## Sc3Pd7 [#2], Zn_Pd defect (site 4 of 4), 1 in 21
r²SCAN results
substitutional energy: 0.24 eV

## Ba2Sr3Ga5Sn [#187], In_Sn defect, 1 in 4
r²SCAN results
remark: doubtful
substitutional energy: 1.02 eV

## Ca2Al2O5 (C2A) [#46], Se_O defect (site 3 of 3), 1 in 20
r2SCAN+D3(BJ)-ATM results
substitutional energy: 4.77 eV

## L21 HfCo2Al, Zr_Hf defect, 1 in 8
PBEsol results
substitutional energy: 0.16 eV

## MgCd3S3Te [#8], Sb_Te defect (next to 3 Cd and 1 Mg), 1 in 4
HSE06 results
remark: doubtful: it includes the strain energy of another functional's geometry
substitutional energy: 1.92 eV

## MgPd3In3 [R-3m], Ga substituting for In, 1 in 12
TM results
remark: doubtful: it includes the strain energy of another functional's geometry
substitutional energy: 0.03 eV

## BaHgSnS4 [Ama2], Pb substituting for Ba, 1 in 4
r²SCAN results
substitutional energy: 4.20 eV

## HfCu2 [P6/mmm], Au substituting for Cu, 1 in 24
optB88-vdW results
remark: doubtful: it includes the strain energy of another functional's geometry
substitutional energy: -0.52 eV

## η-carbide-type Ti4Cu2O, Nb_Cu defect, 1 in 8
r²SCAN results
substitutional energy: 1.17 eV

## Ru (elemental ruthenium) [#225], Pd_Ru defect, 1 in 27
PET-OMat-S (machine-learned potential) results
substitutional energy: 0.22 eV

## Ti3TaC2 [R-3m], B substituting for C (next to 6 Ti), 1 in 8
SOGGA results
remark: doubtful: it includes the strain energy of another functional's geometry
substitutional energy: 1.12 eV

## D03 Fe3Ga [Fm-3m], Al substituting for Fe (next to 8 Fe), 1 in 24
PET-OMat-S (machine-learned potential) results
substitutional energy: -0.28 eV

## C15 TaCo2 [Fd-3m], Mo substituting for Co, 1 in 16
PBEsol results
substitutional energy: 0.70 eV

## rock-salt ZrN [Fm-3m], H substituting for N, 1 in 16
r²SCAN results
substitutional energy: 2.96 eV

## Pd2Ag7 [#162], In_Ag defect (next to 10 Ag and 2 Pd), 1 in 21
AM05 results
remark: doubtful: it includes the strain energy of another functional's geometry
substitutional energy: -0.30 eV

## trigonal silver fulminate (AgNCO), Cu_Ag defect, 1 in 6
HSE06 results
substitutional energy: -0.26 eV

## InGa5P6 [#25], Cd_Ga defect (site 3 of 3), 1 in 10
SevenNet-0+D3(BJ) (machine-learned potential) results
substitutional energy: 1.15 eV

## Sc2ZnAl3 [#166], Lu_Sc defect, 1 in 8
r²SCAN results
substitutional energy: 0.06 eV

## CuCr5Se8 [#119], Zn_Cr defect (4-fold site), 1 in 10
r²SCAN results
substitutional energy: -0.41 eV

## In5SnSb3Te [P1], Ge substituting for In (site 5 of 5), 1 in 15
r²SCAN results
substitutional energy: 1.43 eV

## Cu2CdSnS2Se2 [Fmm2], Ga substituting for Sn, 1 in 4
MACE-MPA-0 (machine-learned potential) results
substitutional energy: -0.62 eV

## L12 TiPt3 [Pm-3m], Si substituting for Pt, 1 in 24
PET-OMAD-S (machine-learned potential) results
substitutional energy: 0.68 eV

## Ca3WN3 [#176], P_N defect, 1 in 12
r2SCAN+rVV10 results
remark: doubtful: it includes the strain energy of another functional's geometry
substitutional energy: 1.24 eV

## Y2HfO5 [C2/c], Ta substituting for Hf, 1 in 4
r2SCAN+D3(BJ) results
substitutional energy: 3.21 eV